First-principles data

r²SCAN+U run on Ni2SiO4 (Fd-3m) finished: lowest optical vibration = 169 cm⁻¹
r²SCAN run on Cd2Ge2As3P (C2) finished: net moment = 0.00 μB per atom
r²SCAN run on AlAg2Ca (Pnma) finished: energy of formation = -0.29 eV per atom
r²SCAN+rVV10 run on Ni4Pd5 (Immm) finished: energy of formation = 0.02 eV per atom